First-principles data

With HSE06, we obtain for a neutral La vacancy (V<sub>La</sub>) in La<sub>2</sub>CaSbN [P4/mmm, No. 123] (30-atom simulation cell, with respect to the elemental phases) (remark: doubtful: it includes the strain energy of another functional's geometry) an E<sub>form</sub> of 0.27 eV.

Calculations on a neutral Nb vacancy (V<sub>Nb</sub>) (site 1 of 8) in Nb<sub>4</sub>AsP<sub>3</sub> [Cm, No. 8] (32-atom simulation cell, with respect to the elemental phases) with OFR2 (remark: doubtful: it includes the strain energy of another functional's geometry) yield an E<sub>form</sub> of 4.16 eV.

Calculations on a neutral O vacancy (V<sub>O</sub>) (site 2 of 3) in β-Ni<sub>2</sub>P<sub>2</sub>O<sub>7</sub> (33-atom simulation cell, with respect to the elemental phases) with HSE06 (remark: not the ground state) yield an E<sub>form</sub> of 4.61 eV.

With PBEsol, we obtain for a neutral Ta-on-Mo antisite defect (Ta<sub>Mo</sub>) (next to 4 Mo and 4 Ta) in Mo<sub>3</sub>Ta<sub>2</sub> [R-3m, No. 166] (35-atom supercell, Ta-rich conditions) an E<sub>form</sub> of -0.27 eV.

Calculations on a neutral P-on-Al antisite defect (P<sub>Al</sub>) (site 5 of 6) in Al<sub>6</sub>P<sub>3</sub>AsSb<sub>2</sub> [Pm, No. 6] (24-atom simulation cell, with respect to the elemental phases) with r2SCAN yield an E<sub>form</sub> of 2.92 eV.

With PBEsol, we obtain for a neutral Fe-on-Ti antisite defect (Fe<sub>Ti</sub>) in Rh<sub>5</sub>FeTi<sub>2</sub>B<sub>2</sub> [P4/mbm, No. 127] (40-atom simulation cell, with respect to the elemental phases) an E<sub>form</sub> of 2.16 eV.

Calculations on a neutral Se vacancy (V<sub>Se</sub>) (next to 1 Ag and 1 Se) in AgCsSe<sub>4</sub> [P2<sub>1</sub>2<sub>1</sub>2<sub>1</sub>, No. 19] (24-atom simulation cell, with respect to the elemental phases) with LDA (remark: doubtful: it includes the strain energy of another functional's geometry) yield an E<sub>form</sub> of 0.81 eV.

Calculations on a neutral Sn interstitial (Sn<sub>i</sub>) in Sn<sub>2</sub>GeSi<sub>9</sub> [P1, No. 1] (24-atom simulation cell, with respect to the elemental phases) with SCAN (remark: doubtful: it includes the strain energy of another functional's geometry) yield an E<sub>form</sub> of 3.89 eV.

With PET-OMat-S (machine-learned potential), we obtain for a neutral Ga vacancy (9-fold site) in Sc3IrGa5 [P31m] (27-atom cell, from the pure elements) an E<sub>form</sub> of 1.63 eV.

Calculations on a neutral Pd-on-Y antisite defect (Pd<sub>Y</sub>) in PdY<sub>2</sub>Ge<sub>2</sub> [P4/mbm, No. 127] (30-atom simulation cell, with respect to the elemental phases) with SevenNet-0 (machine-learned potential) yield an E<sub>form</sub> of 1.69 eV.

With HSE06+D3(BJ), we obtain for a neutral Ti vacancy (V<sub>Ti</sub>) in Pt<sub>2</sub>TiS<sub>2</sub>Se<sub>4</sub> [P-3m1, No. 164] (36-atom simulation cell, with respect to the elemental phases) (remark: doubtful: it includes the strain energy of another functional's geometry) an E<sub>form</sub> of 8.29 eV.

Calculations on a neutral Cd-on-Te antisite defect (Cd<sub>Te</sub>) (site 1 of 2) in Cd<sub>4</sub>Se<sub>3</sub>Te [P3m1, No. 156] (48-atom simulation cell, with respect to the elemental phases) with PBEsol (remark: doubtful) yield an E<sub>form</sub> of 2.73 eV.